crystal & space group & method & formation energy [eV/atom] & lab value \\
\hline
tetragonal Ni$_{9}$CoTi$_{2}$ & P4/mmm, no. 123 & DFT-r2SCAN & -0.28 & - \\
triclinic Zn$_{3}$(AsO$_{4}$)$_{2}$·4H$_{2}$O & P$\bar{1}$, no. 2 & DFT-r2SCAN & -1.31 & - \\
orthorhombic ZnCuRhMg & Pmmm, no. 47 & DFT-r2SCAN & -0.35 & - \\
monoclinic UTlCl$_{6}$ & C2/m, no. 12 & r2SCAN+U & -1.72 & - \\
orthorhombic AuNiLa$_{2}$ & Pmc2$_{1}$, no. 26 & DFT-r2SCAN & -0.55 & - \\
tetragonal AlRhFeMn & P$\bar{4}$m2, no. 115 & DFT-r2SCAN & -0.42 & - \\
rhombohedral AmNa$_{3}$Br$_{6}$ & R3, no. 146 & r2SCAN+rVV10 & -1.79 & - \\
CH6ClN2NaO2 & Pmn21 & r2SCAN+rVV10 & -0.93 & - \\
trigonal ordered Cd$_{0.2}$Zn$_{0.8}$Se & P3m1, no. 156 & DFT-r2SCAN & -0.81 & - \\
monoclinic PtBr$_{4}$ & P2/c, no. 13 & r2SCAN+rVV10 & -0.31 & PtBr4 (Pbca): formation enthalpy = -156.5 kJ/mol (298 K) \\
rhombohedral Fe$_{4}$Mn$_{4}$CaSr$_{7}$O$_{24}$ & R3m, no. 160 & r2SCAN+U & -2.37 & - \\
monoclinic Zn$_{2}$AuAg$_{8}$ & C2/m, no. 12 & DFT-r2SCAN & -0.04 & - \\